Simulation summary

Formula, Functional, Remark, Result
elementary step CH3CH2OH* + O* → CH3CH2O* + OH* on Mo(110), harmonic transition-state theory on RPBE//rev-vdW-DF2, -, "log10 of the forward rate constant in s⁻¹ at 200 °C, per site at unit coverages 10.7; log10 of the forward rate constant in s⁻¹ at 300 °C, per site at unit coverages 11.1; log10 of the forward rate constant in s⁻¹ at 400 °C, per site at unit coverages 11.3; log10 of the site-normalized backward rate constant in s⁻¹ at unit coverages, 300 °C 8.7"
H-elimination step cyclo[CCCH2CH2CCCH2CH]* → cyclo[CCCH2CH2CCCHCH]* + H* on an Ru(0001) slab, harmonic transition-state theory on r2SCAN+rVV10//rev-vdW-DF2, the same calculation in rev-vdW-DF2 missed its lab check on barriers, "lg(k_fwd/s⁻¹) at 200 °C 7.8; lg(k_fwd/s⁻¹) at 300 °C 8.8; lg(k_fwd/s⁻¹) at 400 °C 9.5; log10 of the site-normalized backward rate constant in s⁻¹ at unit coverages, 300 °C 4.9"